Calculations on the recoil ejection of AlF from the surface of restructured form of amorphous Al2O3 with OH, subsequently with OH swapped for F at 3.6/nm² (collective outward surface-normal recoil of 28.56 eV on AlF with its co-shared ligands, 4 Al-O and 1 F-Al substrate bonds, Al 2.39 Å below the highest atom, 1.11 nm² cell, 0 K, one trajectory) with r2SCAN molecular dynamics (remark: a learned potential made the glass) yield an Ek of AlF normal to the surface (t = 4.98 fs) of 26.48 eV, an Ek of AlF normal to the surface (t = 10.23 fs) of 23.06 eV, an Ek of AlF normal to the surface (t = 14.8 fs) of 20.35 eV, an Ek of AlF normal to the surface (t = 20.57 fs) of 17.08 eV, an Ek of AlF normal to the surface (t = 27.42 fs) of 13.43 eV and an Ek of AlF normal to the surface (t = 34.05 fs) of 10.36 eV.